Computed values

When the reactant complex of the gas-phase abstraction Mo(PhEt)2 + CH3 → Mo(cyclo[C(CH2CH2)CHCHCHCHCH])(PhEt) + CH4 (doublet; PhEt: ethylbenzene) is calculated with ωB97X-D3(BJ), the entropy at 298 K and 1 bar relative to the separated reactants is -96.5 J/(mol K), the total Hirshfeld charge on the first reactant's atoms is 0.00 e and the net spin population on the first reactant's atoms is 0.02.

We ran r2SCAN on the fluorine–cadmium complex (F_{i}–Cd_{Ga}) in GaN (charge -1, C1 but nearly Cs symmetry, local vibrational mode: the 7th highest of 8, in a phonon gap) (remark: its lab check passed, but had no case like this) and found that its harmonic wavenumber is 398 cm-1 and its harmonic wavenumber (¹⁵N in place of ¹⁴N at an N 2.27 Å from the defect's F) is 392 cm-1.

We ran ωB97M-V//r²SCAN+rVV10 on the reaction Al(CF3COO)2* + F* → Al vacancy + AlF(CF3COO)2(g) at a top Al atom (originally bonded to 5 F) on α-AlF3(01-12), five-coordinated site (simulation cell with a 1.92 nm² cross-section parallel to the surface) (remark: not checked against measurements; a state may be metastable) and found that its desorption energy of the etch product is 6.30 eV.

We ran r²SCAN + spin-orbit coupling + Boltzmann transport on GaPtSc (Pnma) (remark: the same calculation in r2SCAN missed its lab check) and found that its phonon-limited resistivity at 295 K (along a) is 23.8 μΩ cm, its phonon-limited resistivity at 295 K (along b) is 29.8 μΩ cm, its phonon-limited resistivity at 295 K (along c) is 50.8 μΩ cm and its phonon-limited resistivity at 295 K (averaged over directions) is 31.4 μΩ cm.

When the hydrogen–nitrogen complex (H_{i}–N_{O}) in cubic Y2O3 (charge -1, spin 1/2, about C1 symmetry, nucleus: Y with 6 O at 2.24 to 2.39 Å, 3.75 Å from the atom with the most spin) is calculated with HSE06 (remark: this charge is never the stable one), the net spin on the atom (in its Voronoi cell) is 0.146 electrons, the net s spin on the atom (in its PAW sphere) is 0.006 electrons, the net p spin on the atom (in its PAW sphere) is 0.022 electrons, the net d spin on the atom (in its PAW sphere) is 0.069 electrons and the net f spin on the atom (in its PAW sphere) is 0.004 electrons.

We ran RPBE on rescaled r²SCAN geometries on a freestanding nanowire (growth direction [0001], diameter 1 nm) of Re (P6_3/mmc) (24 atoms per unit cell, T = 300 K, transport along the wire axis) (remark: not checked against measurements) and found that its ballistic conductance (Fermi level shifted by -0.2 eV) is 11.3 G₀, its ballistic conductance (Fermi level shifted by -0.1 eV) is 11.9 G₀, its ballistic conductance (Fermi level shifted by +0.1 eV) is 12.6 G₀ and its ballistic conductance (Fermi level shifted by +0.2 eV) is 9.49 G₀.

We ran r2SCAN on Re on W's site in amorphous Ru46W28N26 (mean over sites) (remark: a learned potential made the glass) and found that its Bader charge of Re is 0.79 e, its Bader volume of Re is 14.4 Å³, its magnetic moment of Re is 0 μB and its distance from Re to its nearest atom is 2.00 Å.

When isolated Bi(ads) at step B (triangular microfacet) of Ru(0001) is calculated with transition-state theory on RPBE with PBEsol's prefactor (remark: the same calculation in r2SCAN+rVV10 missed its lab check on barriers), the rate per path of hopping along the step's foot (25 °C) is 210000 s⁻¹, the rate per path of hopping along the step's foot (100 °C) is 4.7e+06 s⁻¹, the rate per path of hopping along the step's foot (250 °C) is 1.7e+08 s⁻¹ and the rate per path of hopping along the step's foot (400 °C) is 1.2e+09 s⁻¹.

When a Zn atom (bonded to 4 O; 2.55 Å from the defect) at interstitial H (charge -1; as a hydroxyl; nearest metals Zn at 2.4 Å, Ga at 2.5 Å, Zn at 2.6 Å, Ga at 2.6 Å and In at 3.1 Å) in amorphous In-Ga-Zn oxide (In:Ga:Zn = 1:4:1) is calculated with r2SCAN (remark: such values missed their lab check; a learned potential made the glass; metals trap two of the electrons, and in HSE06 such forms are almost never as stable as charge +1; includes a lasting rearrangement of the glass), the quadrupole coupling C_Q of ⁶⁷Zn is -25.2 MHz and the field-gradient asymmetry η is 0.73.

When the band of the symmetric Hf-O stretch of OH bonded to two Hf (mixed with the bend of OH bonded to two Hf; Hf-O stretch of OH bonded to two Hf; 2 modes per cell) at the reacting site before the step O-H* + O-HfCl3* → (O)2HfCl2* + HCl (earlier: HfCl4 binds at O-H and loses Cl as HCl) on hydroxylated m-HfO2(-111) with 2.3 terminal and 2.3 bridging OH groups per nm² (cell covering 1.3 square nanometres) is calculated with rev-vdW-DF2 (remark: such values missed their lab check in r2SCAN+rVV10; less sure, as it couples to atoms that were held), the harmonic wavenumber (intensity-weighted mean) is 478 cm-1.

When the decomposition of CH3OH* into CH3O* and H* over Rh(211) with MeCp preadsorbed at 1.7 × 10¹⁴ cm⁻² (1.78 nm² of surface per periodic cell) is calculated with r²SCAN+rVV10//rev-vdW-DF2 (remark: not checked against measurements; the layer has a lower arrangement that the search missed; the slab's lower magnetic state isn't used), the reaction energy (each species adsorbed separately) is -0.58 eV.

When Cr(C10H12N2O8)⁻ (aq) (distorted octahedral, quartet, ligand bound by 2 amine N and 4 carboxyl O; ligand, in any protonation state: ethylenediaminetetraacetate) is calculated with ωB97M-V/SMD//B3LYP-D4 with no outer waters, the Wiberg bond order from Cr to the ligand's carboxyl O is 0.39 and the Wiberg bond order from Cr to the ligand's amine N is 0.35.